| Crystal | Symmetry | Case | Method | Remark | Result |
|---|---|---|---|---|---|
| germanium | Fd-3m | interstitial He atom at a coherent twin interface on the (111) plane, defect charge of 0 | r2SCAN (VASP) | not checked against measurements | ΔE_seg, most favourable site in the fault, negative values favouring segregation -0.284 eV |
| W | Im-3m | Si on W's site at the top of the slip by 1/2[11-1] on (112) | r2SCAN | not checked against measurements | segregation energy at the site closest to the fault plane (negative = bound) -1.187 eV |
| gold | Fm-3m | indium replacing gold at the intrinsic stacking fault on the (111) plane | PBEsol on rescaled r2SCAN geometries (VASP) | not checked against measurements | segregation energy at the site closest to the fault plane (negative = bound) -0.094 eV |
| GaN | P63mc | Se on N's site at the inversion domain boundary of the type IDB* on (10-10), charge +1 | HSE06 on r2SCAN geometries | not checked against measurements | segregation energy at the site closest to the fault plane (negative = bound) 0.089 eV; segregation energy at the lowest-energy site near the fault (negative = bound) -0.081 eV |
| Co in place of one Ru atom 2.1 Å below the Ru(0001) surface | - | - | rev-vdW-DF2 | this method missed its lab check on pure metals; its moment differs between functionals, so its structure may too; reference state: a lower magnetic state may have been missed | impurity segregation energy, E(this site) − E(same site type 4.2 Å deep) 0.05 eV |
| InP | F-43m | As on P's site at the intrinsic stacking fault on (111), charge 0 | PBEsol on rescaled r2SCAN geometries (VASP) | not checked against measurements | segregation energy at the site closest to the fault plane (negative = bound) 0.000 eV; segregation energy at the lowest-energy site near the fault (negative = bound) 0.000 eV |
| iridium | Fm-3m | gold on an iridium site at a coherent twin boundary (CTB) on (111) | RPBE on r2SCAN geometries | not checked against measurements | segregation energy at the site closest to the fault plane (negative = bound) -0.103 eV |
| rhodium | Fm-3m | interstitial C atom at a coherent twin interface on the (111) plane | RPBE on r2SCAN geometries | not checked against measurements | ΔE_seg, most favourable site in the fault, negative values favouring segregation 0.154 eV; segregation energy at the lowest-energy site near the fault (negative = bound) 0.016 eV |
| silicon | Fd-3m | Ti_Si at the (111) extrinsic stacking fault, defect charge of 0 | PBEsol on rescaled r2SCAN geometries (VASP) | not checked against measurements | segregation energy at the site closest to the fault plane (negative = bound) -0.027 eV; segregation energy at the lowest-energy site near the fault (negative = bound) -0.029 eV |
| copper | Fm-3m | Y replacing Cu at the peak of the γ-surface path for a 1/6[11-2] displacement on (111) | PBEsol on r2SCAN geometries | not checked against measurements | segregation energy at the site closest to the fault plane (negative = bound) -0.221 eV |
| aluminum arsenide | F-43m | interstitial lithium at a (110) antiphase domain boundary, with an in-plane translation away from the ideal structure, q = +1 | PBEsol on r2SCAN geometries | not checked against measurements | ΔE_seg, most favourable site in the fault, negative values favouring segregation 0.063 eV; segregation energy at the lowest-energy site near the fault (negative = bound) -0.013 eV |
| aluminum nitride | P63mc | yttrium on an aluminum site at an I2-type (0001) stacking fault, defect charge of 0 | r2SCAN | not checked against measurements | segregation energy at the site closest to the fault plane (negative = bound) 0.066 eV; segregation energy at the lowest-energy site near the fault (negative = bound) -0.053 eV; change in fault energy per 1% of sites, estimated for a dilute random solid solution 9.8 mJ/m² |
| Zn_Si defect 0.6 Å beneath the Co/Si-terminated (100) surface of CoSi | - | - | rev-vdW-DF2 | this method missed its lab check on pure metals | impurity segregation energy, E(this site) − E(same site type 4.4 Å deep) -0.17 eV |
| niobium | Im-3m | Rh replacing Nb at the peak of the γ-surface path for a 1/2[1-11] displacement on (110) | r2SCAN | not checked against measurements | segregation energy at the site closest to the fault plane (negative = bound) 0.239 eV; segregation energy at the lowest-energy site near the fault (negative = bound) 0.036 eV; change in fault energy per 1% of sites, estimated for a dilute random solid solution 17.9 mJ/m² |
| zinc oxide | P63mc | interstitial hydrogen atom at an I₂-type stacking fault on (0001), defect charge of +1 | r2SCAN | not checked against measurements | minimum segregation energy over sites in the planar fault, for the side of the polar fault on which the defect has the lower energy, negative if bound to the fault 0.010 eV; minimum segregation energy over sites near the planar fault, for the side of the polar fault on which the defect has the lower energy, negative if bound to the fault -0.014 eV |
| AlIr | Pm-3m | Nb_Ir at the (110) APB, fault vector 1/2[1-11], slid laterally off the ideal configuration | PBEsol on r2SCAN geometries | not checked against measurements; the guest's magnetic state differs between sites | segregation energy at the site closest to the fault plane (negative = bound) -0.820 eV |
| aluminum antimonide | F-43m | beryllium replacing aluminum at the intrinsic stacking fault on the (111) plane, defect charge of -1 | PBEsol on rescaled r2SCAN geometries (VASP) | not checked against measurements; uncertain by about 0.005 eV from the potential step across the fault | dopant segregation energy at the site closest to the fault plane, taken from the side of the polar fault with the lower dopant energy, negative values meaning segregation is favored 0.035 eV; minimum segregation energy over sites near the planar fault, for the side of the polar fault on which the defect has the lower energy, negative if bound to the fault 0.015 eV |
| rhenium | P63/mmc | interstitial helium atom at an I₂-type stacking fault on (0001) | PBEsol on r2SCAN geometries | not checked against measurements | ΔE_seg, most favourable site in the fault, negative values favouring segregation 0.281 eV; segregation energy at the lowest-energy site near the fault (negative = bound) 0.002 eV |
| silicon carbide | F-43m | O_Si at the (110) APB, with an in-plane translation away from the ideal structure, q = 0 | HSE06 on r2SCAN geometries | not checked against measurements | segregation energy at the site closest to the fault plane (negative = bound) -4.221 eV |
| indium arsenide | F-43m | manganese on an indium site at a coherent twin boundary (CTB) on (111), twinned by rotation, not reflection, net charge -1 | PBEsol on r2SCAN geometries | not checked against measurements | dopant segregation energy at the site closest to the fault plane, taken from the side of the polar fault with the lower dopant energy, negative values meaning segregation is favored -0.001 eV; minimum segregation energy over sites near the planar fault, for the side of the polar fault on which the defect has the lower energy, negative if bound to the fault -0.003 eV |
| RuAl | Pm-3m | W on Al's site at the antiphase boundary on (110), with a shift of 1/2[1-11], after sliding sideways from the ideal structure | r2SCAN | not checked against measurements | segregation energy at the site closest to the fault plane (negative = bound) 0.355 eV; segregation energy at the lowest-energy site near the fault (negative = bound) 0.018 eV |
| boron arsenide | F-43m | aluminum on a boron site at a coherent twin boundary (CTB) on (111), twinned by rotation, not reflection, net charge 0 | r2SCAN (VASP) | not checked against measurements | segregation energy at the site closest to the fault plane (negative = bound) -0.079 eV |
| zirconium | P63/mmc | silicon on a zirconium site at an I2-type (0001) stacking fault | PBEsol on r2SCAN geometries | not checked against measurements | segregation energy at the site closest to the fault plane (negative = bound) -0.330 eV |
| gallium phosphide | F-43m | Zn_Ga at the (110) APB, with an in-plane translation away from the ideal structure, q = -1 | HSE06 on r2SCAN geometries (VASP) | not checked against measurements; the reference site may not be converged | segregation energy at the site closest to the fault plane (negative = bound) 0.273 eV; segregation energy at the lowest-energy site near the fault (negative = bound) -0.078 eV |